Simulation summary

rev-vdW-DF2 predicts that SiH2CH3* on Si-terminated IrSi(011) (b < a < c) at a preadsorbed F coverage of 5.1 nm⁻² (slab cell with a surface area of 1.57 nm²) has a shortest adsorbate-to-substrate Si–Ir bond distance of 2.38 angstrom, a shortest adsorbate-to-substrate H–Ir bond distance of 1.69 angstrom, an internal C-H bond length of the adsorbate of 1.10 angstrom, an internal C-Si bond length of the adsorbate of 1.86 angstrom and a max. Si-H bond length (adsorbate) of 1.83 angstrom.